Simulation summary

Formula & Space group & Theory & Result \\
\hline
KLuMo$_2$O$_8$ & P$\bar{3}$m1 & r²SCAN shifted to the HSE06 gap & refractive index at long wavelengths 1.82; electronic permittivity 3.32; refractive index at 589 nm 1.86; birefringence at long wavelengths 0.042; birefringence at 589 nm 0.043; Abbe number 30 \\
WMoSi$_4$ & C2/m & r2SCAN meta-GGA & volume 13.4 Å³ per atom \\
K$_4$IrO$_5$ & I4 & r2SCAN meta-GGA & net moment 0.00 μB per atom \\
Ca2Mg5As3N2 & I4/mmm & r2SCAN meta-GGA & shear modulus 51.9 GPa; Young's modulus 127 GPa; Poisson ratio 0.22; density 3.59 g/cm³; hydrostatic bulk modulus 76.2 GPa; universal anisotropy index 0.16 \\
Zr$_6$CoRh & I4/mmm & r2SCAN meta-GGA & nearest neighbours (Zr–Co) 2.82 Å; nearest neighbours (Zr–Rh) 2.82 Å; nearest neighbours (Zr–Zr) 3.13 Å \\
YNiCu$_2$ & Cmcm & r2SCAN meta-GGA & unscreened plasma energy of free electrons 3.98 eV; least unscreened plasma energy over polarisations 2.48 eV; lowest plasmon 12.56 eV; plasmonic quality −ε1/ε2 at 633 nm 0.13; sunlight absorbed by an opaque piece 37 %; daylight through a 10 nm film 23 % \\
TaRh$_6$Ir & P4/mmm & r2SCAN meta-GGA & nearest neighbours (Rh–Rh) 2.69 Å; nearest neighbours (Rh–Ir) 2.71 Å; nearest neighbours (Ta–Rh) 2.72 Å \\
LiRaAgAs2 & I-4m2 & HSE06 hybrid DFT & calculated band gap with spin-orbit coupling 0.00 eV \\
C$_{13}$H$_8$BrNOS & P2$_1$ & r²SCAN+rVV10 & volume 11.1 Å³ per atom \\
ErTmO$_2$S & P3m1 & r2SCAN meta-GGA & mean electron mass 0.67 electron masses \\
Mg$_2$Ag$_7$Sn$_2$Sb & Cmmm & r2SCAN meta-GGA & electrons per atom (filled shells, Ag 4d) 9.8; band centre from the Fermi level (filled shells, Ag 4d) -5.01 eV; electrons per atom (filled shells, Sn 5s) 1.7; band centre from the Fermi level (filled shells, Sn 5s) -7.45 eV; electrons per atom (filled shells, Sn 5p) 3.5; band centre from the Fermi level (filled shells, Sn 5p) -2.85 eV \\
VFe$_4$Ge & C2/m & r2SCAN meta-GGA & site moments (V) -1.36 μB; site moments (Ge) -0.05 μB \\